First-principles data

1. amorphous InGaZnO4, O atom (of a hydroxyl; neighbours Zn at 2.04 Å (which has 5 O), Ga at 2.17 Å (6 O), In at 2.32 Å (6 O); H at 0.986 Å; 0.99 Å from the defect) at interstitial H (charge +1; as a hydroxyl; nearest metals Zn at 2.2 Å, In at 2.6 Å, Ga at 2.7 Å, In at 2.8 Å and Ga at 2.9 Å): LAK with a full core hole on r2SCAN geometries (remark: such values missed their lab check; a learned potential made the glass) O K-edge XAS onset shift vs. the same atom in the defect-free structure 1.54 eV, O K-edge XANES centroid shift (same atom, with defect minus without) 0.64 eV
2. amorphous mixed oxide of indium, gallium and zinc in the atomic proportions 4:2:3, O atom (of a hydroxyl; neighbours Ga at 1.93 Å (which has 4 O), In at 2.28 Å (6 O); H at 1.010 Å; 1.01 Å from the defect) at interstitial H (charge +1; as a hydroxyl; nearest metals Ga at 2.4 Å, In at 2.7 Å, Ga at 2.8 Å, In at 2.8 Å and In at 2.8 Å): r2SCAN with half a core hole (remark: such values missed their lab check; a learned potential made the glass) O K-edge XAS onset shift vs. the same atom in the defect-free structure 1.83 eV, O K-edge XANES centroid shift (same atom, with defect minus without) 1.90 eV